Calculated properties

With r2SCAN+rVV10, we obtain for orthorhombic barium metasilicate a magnetization M of 0.0 Bohr magnetons per atom.
Calculations on calcium ferrite-type CrNaO4Ti with DFT-r2SCAN yield a magnetization M of 0.0 Bohr magnetons per atom.
With DFT-r2SCAN, we obtain for the (1 1 2) facet of Sc-Pt-Zn compound ScPt6Zn (#123) an electron work function of 5.0 eV.
With DFT-r2SCAN, we obtain for the lithium vanadium oxide Li4V2O7 (#19) a magnetization M of 0.0 Bohr magnetons per atom.
With r2SCAN+rVV10, we obtain for BaN2Si (#64) a shear modulus of 42 GPa and a tensile modulus of 111 GPa.
Calculations on the scandium oxide Sc3O (#166) with DFT-r2SCAN (remark: the magnetic order is undecided) yield a magnetization M of 0.1 Bohr magnetons per atom.
Calculations on the Ga2GeSe2(10-14) surface (#156) with r2SCAN+rVV10 (remark: may be polar) yield a γ_surf of 0.8 J/m^2.
With DFT-r2SCAN, we obtain for the platinum antimonide Pt3Sb2 (#72) a computed band gap of 0.0 eV.
Calculations on H in an interstitial position in sodium iridium sulfide NaIrS2 (#166) with the study of a defect (r2SCAN+rVV10, against HSE06's band edges) yield a defect formation energy for a midgap Fermi level, minimized over the allowed atomic chemical potentials of 2.13 eV and a formation energy of interstitial H⁺ with the Fermi level at the valence band maximum of 1.31 eV.
With DFT-r2SCAN, we obtain for Ba24Zr3RuO31S (P4mm) a heat of formation of -2.8 eV/atom.
With DFT-HSE06, we obtain for sulvanite-type copper tantalum selenide a computed band gap of 2.5 eV. In experiments on Cu3TaSe4 (P-43m), the band gap is 2.35 eV (sulvanite).
With DFT-r2SCAN, we obtain for the barium bismuth scandium oxide Ba4BiSc2O6 (#139) a crystallographic density D_x of 6.00 g/cm³, an energy relative to competing phases of -22 meV per atom, a cohesive energy E_c of 5.75 eV/atom and a total density of states (TDOS) at E_F of 0.07 per eV per atom.
Calculations on the silver magnesium indium oxide AgMg2InO4 (#164) with DFT-r2SCAN yield a shear modulus of 44 GPa and a tensile modulus of 118 GPa.
With DFT (LDA), we obtain for the molybdenum antimonide Mo26Sb (#229) a K_0 of 284 GPa.
With r2SCAN+rVV10, we obtain for the (0 0 1) facet of cesium iridium aluminum germanide CsIr4Al3Ge (#129) a γ_surf of 0.1 J/m^2.
Calculations on the (103) surface of ScCo2P2 (I4/mmm) with DFT-r2SCAN yield an electron work function of 4.1 eV.
With DFT-r2SCAN, we obtain for the titanium thallium boride Ti3Tl2B4 (#166) a crystallographic density D_x of 8.57 g/cm³, a cohesive energy E_c of 5.41 eV/atom and a total density of states (TDOS) at E_F of 0.473 per eV per atom.
With r2SCAN+U, we obtain for BaMn6O12 (C2/m) a heat of formation of -2.1 eV/atom.
Calculations on BaYScTe4 (Pnma) with DFT-r2SCAN yield a heat of formation of -1.8 eV/atom.
With DFT-HSE06, we obtain for Bi3O4(NO3)2 (P2) a computed E_g^dir of 1.68 eV and a computed band gap in the presence of spin-orbit coupling of 1.46 eV.
With r2SCAN+rVV10, we obtain for BrFGa2La5Ni3Si3 (#160) a heat of formation of -1.2 eV/atom.
Calculations on Cd4SSeTe2 (#6) with the study of doping limits (r2SCAN+rVV10, against HSE06's band edges) yield a p-type dopability limit above the valence band edge of -0.49 eV and an n-type Fermi-level limit below E_C of -0.81 eV.
Calculations on the (1 1 2) facet of Sc-Ni-Ga compound ScNiGa2 (#63) (non-spin-polarized) with DFT-r2SCAN yield an electron work function of 4.3 eV.
With DFT-r2SCAN, we obtain for the tungsten rhenium oxide WReO6 (#191) a mean atomic volume of 15 Å3/atom.